We ran r²SCAN+rVV10 on rescaled PBEsol geometries on adsorbed atomic H on the (111) surface of Pt (Fm3̄m, no. 225) (fcc-hollow adsorption of H midway between close-packed steps (type B, triangular microfacet), 3-fold coordinated by terrace Pt, H–H spacing 8.3 Å in the step direction, unreconstructed vicinal (332) with 12.8 Å terraces) (remark: not checked against measurements) and found that its energy relative to the most stable terrace site is 0.10 eV.

When adsorbed atomic Cl on the (111) surface of Cu (Fm-3m) (unreconstructed, with the B step (close-packed, with a triangular microfacet), on the vicinal (332) surface with terraces 11.7 Å wide, one Cl per 7.6 Å of step, with Cl at the step, in an fcc hollow, bonded to 2 Cu of the step's edge and 1 Cu of the terrace) is calculated with r²SCAN+rVV10 on rescaled PBEsol geometries (remark: not checked against measurements), the energy relative to the most stable terrace site is -0.27 eV.

When adsorbed atomic F on the (0001) surface of Ru (P6₃/mmc, no. 194) (close-packed A step with fourfold microfacet, stepped (011̄9) without reconstruction (A and B steps alternate, average terrace width 10.5 Å), F* in a terrace-center hcp hollow, 3-fold coordinated by terrace Ru, 8.1 Å of step per F*) is calculated with RPBE on rescaled PBEsol geometries (remark: not checked against measurements), the energy relative to the most stable terrace site is 0.11 eV.

We ran PBEsol on adsorbed atomic Cl on the (111) surface of Ag (Fm-3m) (unreconstructed, with the B step (close-packed, with a triangular microfacet), on the vicinal (332) surface with terraces 13.2 Å wide, one Cl per 8.6 Å of step, with Cl at the step, in an hcp hollow, bonded to 1 Ag of the step's edge and 2 Ag of the terrace) (remark: not checked against measurements) and found that its energy relative to the most stable terrace site is -0.04 eV.